First-principles data

Crystal & Functional & Remark & Result \\
\hline
gallium arsenide (100)/zinc diarsenide (100) stack & r²SCAN+rVV10 & - & work of separation 1.15 J/m²; minimum distance across the interface d_min 2.41 Å; dipole-induced potential shift at the interface 1.07 eV \\
sodium fluoride (100)/potassium bromide (100) stack, coincidence cell 2 & r²SCAN+rVV10 & - & work of separation 0.225 J/m²; minimum distance across the interface d_min 2.84 Å; dipole-induced potential shift at the interface -0.375 eV \\
thorium monophosphide (100)/PaAs (100) stack & r²SCAN+rVV10 & - & work of separation 2.48 J/m²; minimum distance across the interface d_min 2.84 Å; work function of ThP minus that of PaAs -0.357 eV \\
SRO (010)/cubic zinc sulfide (100) stack & r²SCAN+rVV10 & this method failed a lab check: work of separation & work of separation 1.56 J/m² \\
lithium chloride (100)/Mg₃NF₃ (100) stack & r²SCAN+rVV10 & - & work of separation 0.524 J/m²; minimum distance across the interface d_min 2.09 Å; dipole-induced potential shift at the interface 1.14 eV \\
Fm-3m RbBr(100) on Fm-3m HoN(100), fit 2 & r²SCAN+rVV10 & - & work of separation 0.320 J/m²; minimum distance across the interface d_min 3.29 Å; dipole-induced potential shift at the interface -0.866 eV \\
gold (111)/magnesium oxide (100) stack, coincidence cell 2 & r²SCAN+rVV10 & this method failed a lab check: work of separation & work of separation 0.746 J/m² \\
Fm-3m NaF(100) on I4/mmm Rb2HgO2(001) & r²SCAN+rVV10 & - & work of separation 0.222 J/m²; minimum distance across the interface d_min 2.80 Å; dipole-induced potential shift at the interface 0.527 eV \\
cesium zirconium chloride (110)/hafnium triselenide (001) stack & r²SCAN+rVV10 & - & work of separation 0.162 J/m²; minimum distance across the interface d_min 3.57 Å; dipole-induced potential shift at the interface 0.0541 eV \\
HoTl (110)/aluminum nitride (11-20) stack & r²SCAN+rVV10 & this method failed a lab check: work of separation & work of separation 1.68 J/m² \\
Fm-3m Ir(111) on Im-3m Ta(110), fit 2 & r²SCAN+rVV10 & - & work of separation 6.42 J/m²; minimum distance across the interface d_min 2.50 Å; work function of Ir minus that of Ta 0.658 eV \\
niobium (110) bonded to anti-CdI2-type diniobium carbide (0001) & r²SCAN+rVV10 & - & work of separation 5.07 J/m²; adhesion work (no more than twice the surface energy of the metal) 4.96 J/m²; Young's contact angle 0 deg; equilibrium interfacial distance d0 2.45 Å \\